Simulation summary

Os (P6$_3$/mmc), freestanding 1.08 nm (0001) film, 5 atomic layers, with 7.7 Cl atoms/nm² adsorbed in an ordered layer on the top face, 300 K, current along [1-100] by DFT (r2SCAN) (remark: not checked against measurements; the adsorbed atoms are so close that they probably repel and overlap) → ballistic-limit G/W 16.9 G₀/nm, ballistic conductance per unit area 1.21 ×10¹⁵ S/m², ratio of ballistic conductance per cross-sectional area to that of the bulk 1.08, electrical conductivity normalized to the bulk value for the same constant relaxation time 0.763, G$_{bal}$/G$_{bal}$,clean along the same crystal direction 0.780
Co (Fm-3m), free-standing 2.94 nm thick (100) film, 17 atomic layers, 300 K, current along [011] by r²SCAN on rescaled PBEsol geometries (remark: not checked against measurements; a lower magnetic state may have been missed) → ballistic conductance per unit width at E − E$_F$ = -0.2 eV 47.2 G₀/nm, ballistic conductance per unit width at E − E$_F$ = -0.1 eV 47.1 G₀/nm, ballistic conductance per unit width at E − E$_F$ = +0.1 eV 47.6 G₀/nm, ballistic conductance per unit width at E − E$_F$ = +0.2 eV 49.4 G₀/nm
intermetallic PtAl (P2$_1$3), freestanding 3.9 nm (100) film, 32 atomic layers, both faces Al/Pt-terminated and cut 0.92 Å above the next Al/Pt layer, 300 K, current along the less conductive in-plane <100> axis by DFT (r2SCAN) (remark: not checked against measurements) → ballistic-limit G/W 7.99 G₀/nm, ballistic conductance per unit area 0.159 ×10¹⁵ S/m², ratio of ballistic conductance per cross-sectional area to that of the bulk 0.784, electrical conductivity normalized to the bulk value for the same constant relaxation time 0.766
intermetallic NiAl (Pm$\bar{3}$m), freestanding 0.72 nm (100) film, 5 atomic layers, both faces Al-terminated, 300 K, current along [011] by DFT (r2SCAN) (remark: not checked against measurements; magnetic here, unlike the bulk, perhaps spuriously; another spin state competes) → ballistic conductance per unit width at E − E$_F$ = +0.1 eV 10.9 G₀/nm
nickel silicide NiSi (Pnma), freestanding 1.28 nm (100) film, 20 atomic layers, both faces Si-terminated and cut 0.87 Å above the next Ni layer, with 5.4 H atoms/nm² adsorbed in an ordered layer on the top face, 300 K, current along [010] by RPBE on rescaled r²SCAN geometries (remark: not checked against measurements) → ballistic conductance per unit width at E − E$_F$ = -0.2 eV 8.61 G₀/nm, ballistic conductance per unit width at E − E$_F$ = -0.1 eV 7.83 G₀/nm, ballistic conductance per unit width at E − E$_F$ = +0.1 eV 8.38 G₀/nm, ballistic conductance per unit width at E − E$_F$ = +0.2 eV 8.38 G₀/nm
intermetallic Ru$_2$Al$_3$ (I4/mmm), freestanding 1.09 nm (110) film, 5 atomic layers, 300 K, current along [1-10] by PBEsol + non-self-consistent spin-orbit coupling on rescaled r²SCAN geometries (remark: not checked against measurements) → ballistic-limit G/W 6.69 G₀/nm, ballistic conductance per unit area 0.477 ×10¹⁵ S/m², ratio of ballistic conductance per cross-sectional area to that of the bulk 0.934, electrical conductivity normalized to the bulk value for the same constant relaxation time 0.613
Ti (P6$_3$/mmc), freestanding 0.67 nm (10$\bar{1}$1) film, 6 atomic layers, both faces Ti-terminated and cut 0.37 Å above the next layer, 300 K, current along [1-210] by RPBE on rescaled r²SCAN geometries (remark: not checked against measurements; functionals differ widely on its moments) → ballistic-limit G/W 5.38 G₀/nm, ballistic conductance per unit area 0.616 ×10¹⁵ S/m², ratio of ballistic conductance per cross-sectional area to that of the bulk 0.994, electrical conductivity normalized to the bulk value for the same constant relaxation time 0.550, percentage of ballistic conductance from the spin channel that dominates transport 50 %
intermetallic CuAl$_2$ (I4/mcm), freestanding 3.11 nm (110) film, 29 atomic layers, both faces Al-terminated and cut 1.35 Å above the next Al layer, with 4.9 N atoms/nm² adsorbed in an ordered layer on the top face, 300 K, current along [1-1-1] by DFT (r2SCAN) (remark: not checked against measurements) → ballistic-limit G/W 22.6 G₀/nm, ballistic conductance per unit area 0.565 ×10¹⁵ S/m², ratio of ballistic conductance per cross-sectional area to that of the bulk 0.591, electrical conductivity normalized to the bulk value for the same constant relaxation time 0.397, G$_{bal}$/G$_{bal}$,clean along the same crystal direction 0.716
titanium silicide TiSi$_2$ (Fddd), freestanding 1.24 nm (111) film, with a the shortest axis and c the longest, 20 atomic layers, both faces Si-terminated and cut 0.28 Å above the next Si layer, with 4.4 H atoms/nm² adsorbed in an ordered layer on the top face, 300 K, current along [10-1] by DFT (r2SCAN) (remark: not checked against measurements) → ballistic conductance per unit width at E − E$_F$ = -0.2 eV 6.61 G₀/nm, ballistic conductance per unit width at E − E$_F$ = -0.1 eV 5.89 G₀/nm, ballistic conductance per unit width at E − E$_F$ = +0.1 eV 5.31 G₀/nm, ballistic conductance per unit width at E − E$_F$ = +0.2 eV 5.47 G₀/nm
tantalum phosphide TaP (I4$_1$md), freestanding 3.04 nm (112) film, 28 atomic layers, unlike faces with the top one Ta-terminated, 300 K, current along [11-1] by PBEsol on rescaled r²SCAN geometries (remark: not checked against measurements; functionals differ widely on its moments) → ballistic-limit G/W 3.89 G₀/nm, ballistic conductance per unit area 0.0997 ×10¹⁵ S/m², ratio of ballistic conductance per cross-sectional area to that of the bulk 3.18, electrical conductivity normalized to the bulk value for the same constant relaxation time 1.62
tantalum nitride Ta$_2$N (P$\bar{3}$m1), freestanding 1.24 nm (10$\bar{1}$0) film, 14 atomic layers, both faces Ta-terminated and cut 0.89 Å above the next Ta layer, 300 K, current along [0001] by PBEsol + non-self-consistent spin-orbit coupling on rescaled r²SCAN geometries (remark: not checked against measurements; functionals differ widely on its moments) → ballistic conductance per unit width at E − E$_F$ = -0.2 eV 8.66 G₀/nm, ballistic conductance per unit width at E − E$_F$ = -0.1 eV 9.41 G₀/nm, ballistic conductance per unit width at E − E$_F$ = +0.1 eV 10.3 G₀/nm, ballistic conductance per unit width at E − E$_F$ = +0.2 eV 9.77 G₀/nm
vanadium silicide VSi$_2$ (P6$_2$22), freestanding 2.32 nm (0001) film, 11 atomic layers, 300 K, current along [11-20] by RPBE on rescaled r²SCAN geometries (remark: not checked against measurements) → ballistic conductance per unit width at E − E$_F$ = -0.2 eV 9.66 G₀/nm, ballistic conductance per unit width at E − E$_F$ = -0.1 eV 8.46 G₀/nm, ballistic conductance per unit width at E − E$_F$ = +0.1 eV 9.42 G₀/nm, ballistic conductance per unit width at E − E$_F$ = +0.2 eV 8.56 G₀/nm